Formula	Space group	Case	Theory	Second-order elastic constant C33 [GPa]	Second-order elastic constant C44 [GPa]	Poisson's ratio (Voigt–Reuss–Hill average)	Polycrystalline longitudinal elastic wave velocity vl [km/s]	Transverse acoustic velocity vT in polycrystalline form [km/s]	Elastic Debye temperature θD [K]
Cs2SnCl5Br	I4mm, no. 107	on the lattice of Cs2GeCl5Br	r2SCAN	22.35	10.57	0.280	2.648	1.464	153.9